Computed values

Q: What does HISS + transition-state theory with r²SCAN prefactors give for hydrogen interstitial (H_i) in a-In-Ga-Zn-O with In:Ga:Zn = 2:2:1 (model 8 (168 atoms/cell)) (remark: a learned potential made the glass; the activation energy is too high, to judge by measurements)?
A: The log10 of the defect diffusion coefficient in cm²/s for charge state +1 at 100 °C is -15.6, the log10 of the defect diffusion coefficient in cm²/s for charge state +1 at 200 °C is -12.6, the log10 of the defect diffusion coefficient in cm²/s for charge state +1 at 300 °C is -10.7 and the log10 of the defect diffusion coefficient in cm²/s for charge state +1 at 400 °C is -9.4.

Task: estimate the HSE06 (relaxed in HSE06) + transition-state theory with r²SCAN prefactors result for amorphous Ga₂O₃ containing an H_i defect (model 3 (180 atoms/cell)) (remark: a learned potential made the glass; the activation energy is too high, to judge by measurements).
Answer: log10 of the defect diffusion coefficient in cm²/s at 100 °C, with the Fermi level at the CBM and trapping at charge -1 -14.3, log10 of the defect diffusion coefficient in cm²/s at 200 °C, with the Fermi level at the CBM and trapping at charge -1 -11.8, log10 of the defect diffusion coefficient in cm²/s at 300 °C, with the Fermi level at the CBM and trapping at charge -1 -10.2 and log10 of the defect diffusion coefficient in cm²/s at 400 °C, with the Fermi level at the CBM and trapping at charge -1 -9.0

Task: estimate the r²SCAN + transition-state theory result for hydrogen interstitial (H_i) in a-In-Ga-Mg-O with In:Ga:Mg = 1:1:1 (model 1 (154 atoms/cell)) (remark: a learned potential made the glass; the activation energy is too high, to judge by measurements on In-Ga-Zn oxides; corrected for the glass's own relaxation).
Answer: log10 of the defect diffusion coefficient in cm²/s at 100 °C, with the Fermi level at the CBM and trapping at charge -1 -16.6, log10 of the defect diffusion coefficient in cm²/s at 200 °C, with the Fermi level at the CBM and trapping at charge -1 -13.5, log10 of the defect diffusion coefficient in cm²/s at 300 °C, with the Fermi level at the CBM and trapping at charge -1 -11.4 and log10 of the defect diffusion coefficient in cm²/s at 400 °C, with the Fermi level at the CBM and trapping at charge -1 -10.0

Task: estimate the HISS + transition-state theory with r²SCAN prefactors result for hydrogen interstitial (H_i) in a-In-Ga-Zn-O with In:Ga:Zn = 1:2:1 (model 8 (171 atoms/cell)) (remark: a learned potential made the glass; the activation energy is too high, to judge by measurements).
Answer: log10 of the defect diffusion coefficient in cm²/s at 100 °C, with the Fermi level at the CBM and trapping at charge -1 -25.9, log10 of the defect diffusion coefficient in cm²/s at 200 °C, with the Fermi level at the CBM and trapping at charge -1 -20.7, log10 of the defect diffusion coefficient in cm²/s at 300 °C, with the Fermi level at the CBM and trapping at charge -1 -17.2 and log10 of the defect diffusion coefficient in cm²/s at 400 °C, with the Fermi level at the CBM and trapping at charge -1 -14.8